{"formula": "silylated SiO₂ (α-cristobalite, (101) face) with 2.4 –OSi(CH₃)₃ and 2.4 residual OH per nm²", "case": "C atom (in C5H8O2; bonded to 3 H and C; one of 2 alike) of reacted acetylacetone (enol) (turned into C6H11O2 (with CH3 from the slab, on Si)), adsorbed at an areal density of 0.61/nm²", "xc": "r2SCAN ΔSCF on r2SCAN+rVV10 geometries", "remark": "not checked against measurements; one of several forms of this termination; other products may be lower", "C 1s core-level shift relative to C bonded to 3 H and C in gas-phase Hacac, averaged over 2 such atoms [eV]": -1.66, "initial-state part of the C 1s shift (relative to C bonded to 3 H and C in gaseous Hacac, a mean over 2 such atoms) [eV]": -0.71, "final-state (screening) part of the C 1s shift (relative to C bonded to 3 H and C in gaseous Hacac, a mean over 2 such atoms) [eV]": -0.95}